Calculated properties

crystal  case  method  remark  result
otherwise H-saturated Si(001)(2×1) containing rebonded SB steps  reaction P(SiH3)3(g) → P(SiH3)2* + SiH3* (dissociative adsorption) at two neighbouring rebonded atoms at a step's foot (bare Si and bare Si), 4.73 nm² supercell  RPBE//r²SCAN+rVV10  not checked against measurements  adsorption energy before reaction (negative if bound) -0.46 eV; reaction energy ΔE, separated reactants → product -1.82 eV
α-cristobalite SiO2(101) with 4.9 Q3 silanols per nm²  etch step (*O)3Si(OH) + SF4(g) → (*O)3SiF + SF3(OH)(g) (SF4 replacing OH), 1.63 nm² supercell  RPBE//r²SCAN+rVV10  not checked against measurements  adsorption energy before reaction (negative if bound) 0.05 eV; reaction energy from the separated reactants to the separated products -0.61 eV; ΔE (separated reactants → separated products, best site) -0.68 eV; energy of the adsorbed product state with respect to the separated reactants -0.15 eV; ΔE_des of the gaseous product -0.47 eV
Si0.5Ge0.5(100)(2×1) with one H per dimer atom  etch step (*Ge)2(*SiH)GeH + HF(g) → (*Ge)2(*SiH)GeF + H2(g) (HF replacing H), 1.22 nm² supercell  ωB97M-V//r²SCAN+rVV10  not checked against measurements; one random arrangement of the alloy  adsorption energy before reaction (negative if bound) -0.22 eV; reaction energy from the separated reactants to the separated products -0.27 eV; energy of the adsorbed product state with respect to the separated reactants -0.35 eV; ΔE_des of the gaseous product 0.08 eV
fluorine-terminated m-HfO2(-111) with a F surface density of 18.3 nm⁻²  ligand transfer F* + Zn(CH3)2 → CH3* + ZnF(CH3), which hands CH3 to a top Hf atom (originally bonded to 5 F and 3 O), 1.31 nm² supercell  r²SCAN+rVV10  not checked against measurements; the starting site has a lower form; the surface is metastable, as it has a lower form  adsorption energy before reaction (negative if bound) -0.46 eV; reaction energy from the separated reactants to the separated products 1.23 eV; energy of the adsorbed product state with respect to the separated reactants -0.41 eV; ΔE_des of the gaseous product 1.63 eV
β-Si3N4(0001) slab capped with 6.0 NH2/nm² and 6.0 NH/nm²  etch step (*N)2(*NH)SiF + H2O(g) → (*N)2SiF(OH)···*NH2 (H2O adding across the Si-N back bond (to *NH); biaxially strained by +2%), cell area 1.56 nm²  r²SCAN+rVV10  not checked against measurements  reactant adsorption energy (negative if bound) -0.45 eV; ΔE (separated reactants → product) 0.48 eV
AlN(000-1)-(2×2)-Al_ad, clean surface  reaction Ga(CH3)3(g) → Ga(CH3)2* + CH3* (dissociative adsorption; Ga(CH3)2 goes to the N rest atom and CH3 to the Al adatom) at an adatom and the nearest rest atom (bare Al and bare N), 1.00 nm² supercell  r²SCAN+rVV10  not checked against measurements  adsorption energy before reaction (negative if bound) -2.92 eV; reaction energy ΔE, separated reactants → product -3.53 eV
4H-SiC(000-1) with single-bilayer steps and hydrogen passivation everywhere but the reaction site  reaction SiHCl3(g) → SiCl3* + H* (dissociative adsorption; SiCl3 goes to the C atom and H to the Si atom) at an atom of a step's edge and a top atom bonded to it (bare Si and bare C), 2.62 nm² supercell  r²SCAN+rVV10  not checked against measurements  adsorption energy before reaction (negative if bound) -0.50 eV; reaction energy ΔE, separated reactants → product -3.21 eV
monoclinic ZrO2(-111) ALD starting surface with 4.5 bridging hydroxyls (OH) per nm²  reaction O-H* + MoO2Cl2 → O-MoO2Cl* + HCl (first ligand exchange), 1.33 nm² supercell  RPBE//r²SCAN+rVV10  not checked against measurements  adsorption energy before reaction (negative if bound) -0.51 eV; reaction energy from separated reactants to separated products -0.74 eV; pre-desorption reaction energy, from separated reactants to adsorbed products -0.78 eV; energy of desorption of the gaseous product 0.05 eV
H-passivated Ge(110)  reaction SiCl2(g) + H* → SiHCl2* (insertion in a surface bond) at a surface Ge atom, 1.36 nm² supercell  ωB97M-V//r²SCAN+rVV10  not checked against measurements  adsorption energy before reaction (negative if bound) -0.41 eV; reaction energy ΔE, separated reactants → product -1.88 eV